Calculated properties

[ensemble Monte Carlo (on r2SCAN's valleys corrected by HSE06, with an input set by hand)] MgGa2S4 in R-3m, bands: hse06, direction: fastest, kelvin: 300, field: 100, length: 50, height: 0.25 (remark: with an input chosen by hand): electron mobility along the field by Monte Carlo = 360 cm²/(V s)
[ensemble Monte Carlo (on r2SCAN's valleys corrected by HSE06, with an input set by hand)] MgBe2N2 in P-3m1, bands: hse06, direction: fastest, kelvin: 300, field: 100, length: 50, alpha: 0.73 (remark: with an input chosen by hand): electron mobility along the field by Monte Carlo = 240 cm²/(V s)
[ensemble Monte Carlo (on r2SCAN's valleys corrected by HSE06)] Li2HfN2 in P-3m1, #164: electron mobility along the field by Monte Carlo = 68 cm²/(V s), mean energy of electrons at 100 kV/cm = 0.045 eV, mean velocity of electrons over their first 50 nm at 100 kV/cm = 0.49 10⁷ cm/s, drift velocity of electrons at 100 kV/cm = 0.51 10⁷ cm/s
[ensemble Monte Carlo (on r2SCAN's valleys corrected by HSE06)] Rb2CuTaSe4 in Fddd: electron mobility along the field by Monte Carlo = 7 cm²/(V s), mean energy of electrons at 100 kV/cm = 0.043 eV, mean velocity of electrons over their first 50 nm at 100 kV/cm = 0.07 10⁷ cm/s, drift velocity of electrons at 100 kV/cm = 0.07 10⁷ cm/s
[ensemble Monte Carlo (on r2SCAN's valleys corrected by HSE06)] SrZn2O3 in Immm, #71: electron mobility along the field by Monte Carlo = 140 cm²/(V s), mean energy of electrons at 100 kV/cm = 0.052 eV, mean velocity of electrons over their first 50 nm at 100 kV/cm = 0.89 10⁷ cm/s, drift velocity of electrons at 100 kV/cm = 0.93 10⁷ cm/s
[ensemble Monte Carlo (on r2SCAN's valleys corrected by HSE06)] Ruddlesden-Popper Sr2TiO4: electron mobility along the field by Monte Carlo = 85 cm²/(V s), mean energy of electrons at 300 kV/cm = 0.057 eV, mean velocity of electrons over their first 50 nm at 300 kV/cm = 1.133 10⁷ cm/s, drift velocity of electrons at 300 kV/cm = 1.16 10⁷ cm/s
[ensemble Monte Carlo (on r2SCAN's valleys corrected by HSE06, with an input set by hand)] chalcopyrite MgGeP2, bands: hse06, direction: fastest, kelvin: 300, field: 100, length: 50, screening: 0.0169, height: 0.09 (remark: with an input chosen by hand): electron mobility along the field by Monte Carlo = 240 cm²/(V s)
[ensemble Monte Carlo (on r2SCAN's valleys corrected by HSE06, with an input set by hand)] ordered BeGeAs0.5P1.5 in C2, #5, bands: hse06, direction: fastest, kelvin: 300, field: 100, length: 50, mass: 0.175, alpha: 0.4 (remark: with an input chosen by hand): electron mobility along the field by Monte Carlo = 1600 cm²/(V s)